Computed values

When Bi2RuFeO6 (R3) is calculated with PBE, the net magnetic moment μ is 0.4 μB per atom.